Computed values

| formula | symmetry | functional | result | lab value |
|---|---|---|---|---|
| orthorhombic iron(II) bromide | Pnma, No. 62 | r²SCAN+U+rVV10 | volumetric mass density 4.75 g/cm3 | FeBr2 (P-3m1): density 4.636 g/cm³ (298 K) |
| AuSnO(BO3) | P-1 | r²SCAN+rVV10 | volumetric mass density 6.71 g/cm3; energy above the convex hull of competing phases 177 meV/atom; cohesive energy (E_coh) 5.17 eV per atom | - |
| tetragonal Mg2Ta3Be12C10 | P4/mmm, No. 123 | PBEsol | volumetric mass density 6.07 g/cm3; energy above the convex hull of competing phases 74 meV/atom; density of states at the Fermi energy 0.10 per eV per atom | - |
| tetragonal CoAgAs | I4/mmm, No. 139 | r²SCAN+rVV10 | volumetric mass density 8.23 g/cm3; energy above the convex hull of competing phases 301 meV/atom; cohesive energy (E_coh) 3.59 eV per atom; density of states at the Fermi energy 0.33 per eV per atom | - |
| TmPtScO5 | Pbam | r2SCAN | volumetric mass density 8.82 g/cm3; energy above the convex hull of competing phases 101 meV/atom | - |
| monoclinic BiAuSc2O6 | Cm, No. 8 | r²SCAN+rVV10 | volumetric mass density 7.84 g/cm3; energy above the convex hull of competing phases 16 meV/atom; cohesive energy (E_coh) 5.53 eV per atom | - |
| tetragonal K2Na3B3 | P-4m2, No. 115 | r2SCAN | volumetric mass density 1.17 g/cm3; energy above the convex hull of competing phases 40 meV/atom; cohesive energy (E_coh) 2.95 eV per atom; density of states at the Fermi energy 0.39 per eV per atom | - |
| orthorhombic MgAuScSiS4 | Pnnm, No. 58 | r²SCAN+rVV10 | volumetric mass density 3.46 g/cm3; energy above the convex hull of competing phases 263 meV/atom; cohesive energy (E_coh) 4.46 eV per atom | - |